DFT results

At the BLYP level, Pd3NiAu2 (P4/mmm, tetragonal) (AFM stacking of FM (100) layers) shows a theoretical band gap of 0.0 eV. According to DFT (PBEsol), Li3N (P6/mmm) has a theoretical band gap of 1.1 eV. In the lab, it shows a band gap of 2.2 eV (300 K).